Calculated properties

| compound | symmetry | system | method | remark | result |
|---|---|---|---|---|---|
| NaPrO2 | I41/amd | - | r²SCAN+rVV10 | - | ΔEf -2.88 eV atom⁻¹ |
| ScTe2(0001) slab | P-3m1 | - | rVV10 | - | work function φ 5.81 eV |
| CdGaSbS | R3m | - | HSE | - | computed smallest valence-to-conduction band separation at the same k-point 0.91 eV; bandgap calculated with spin–orbit coupling (SOC) 0.69 eV |
| MnTi6SnO16 | Cmm2 | - | r²SCAN+U | - | volume per atom 10.5 A^3/atom |
| La4Y2Cu3P3O6 | Cmc21 | - | the study of doping limits (r²SCAN, against HSE06's band edges) | - | p-type Fermi-level pinning energy above the valence-band maximum -0.85 eV; depth of the n-type pinning level below the bottom of the conduction band 0.52 eV |
| Ni3Ga2Al | P6/mmm | (0001) surface | RPBE | - | ΔE_CO* (RPBE) -1.43 eV |
| ZnTeO4 | P2/c | - | the study of doping limits (r²SCAN, against HSE06's band edges) | - | depth of the n-type pinning level below the bottom of the conduction band -0.77 eV; p-type Fermi-level pinning energy above the valence-band maximum 1.52 eV; min(n-type doping limit below CBM, p-type doping limit above VBM) -0.77 eV |
| ScZrC | R-3m | - | r²SCAN | - | crystallographic density Dx 4.70 g/cm^3; decomposition energy (negative if stable) 45 meV per atom; E_coh 6.43 eV atom⁻¹; density of states at the Fermi level 0.46 per eV per atom |
| LiPaO3 | R-3 | - | r²SCAN+rVV10 | - | ΔEf -3.22 eV atom⁻¹ |
| Cs2LiAlAsP | C2/m | - | r²SCAN+rVV10 | - | ΔEf -0.79 eV atom⁻¹ |
| Sr2YS3 | P63/mmc | - | r²SCAN+rVV10 | - | shear modulus 42 GPa; modulus of elasticity 105 GPa |
| Ti4V8C7 | R3m | no spin | r²SCAN | - | crystallographic density Dx 5.41 g/cm^3; E_coh 6.40 eV atom⁻¹; density of states at the Fermi level 0.525 per eV per atom |
| CoGaAl2O6 | R3 | - | r²SCAN | - | crystallographic density Dx 5.26 g/cm^3; decomposition energy (negative if stable) 30 meV per atom; E_coh 5.66 eV atom⁻¹ |
| Ca5Pd7O12 | Pmma | - | r²SCANh | - | computed smallest valence-to-conduction band separation at the same k-point 0.78 eV; bandgap calculated with spin–orbit coupling (SOC) 0.71 eV; crystallographic density Dx 6.63 g/cm^3; decomposition energy (negative if stable) 47 meV per atom |
| Ni16Ag6As7 | Fm-3m | - | r²SCAN | - | incompressibility 168 GPa |
| Ga2Al2C | R-3m | (01-12) surface | r²SCAN | - | specific surface energy 1.04 J m-2 |
| Be2GaGeSiN5(111) slab | C222 | - | r²SCAN | may be polar | specific surface energy 2.60 J m-2 |
| CuP15 | P21/c | - | r²SCAN | - | crystallographic density Dx 2.34 g/cm^3; E_coh 3.47 eV atom⁻¹ |
| CaMgAl2Si2N6(001) slab | P21 | - | r²SCAN | - | specific surface energy 1.94 J m-2 |
| TlSc5S6 | P-3m1 | - | r²SCAN | - | magnetic moment per atom 0.00 Bohr magnetons per atom |
| LaYAl2O6 | Pbcm | - | r²SCAN | - | ΔEf -3.60 eV atom⁻¹ |
| MnHf29N40 | Cm | - | r²SCAN | - | volume per atom 13.0 A^3/atom |
| CdSb2 | I4122 | - | r²SCAN+rVV10 | - | volume per atom 31.5 A^3/atom |
| B5O6Br3 | R-3c | - | HSE | - | magnetic moment per atom 0.00 Bohr magnetons per atom |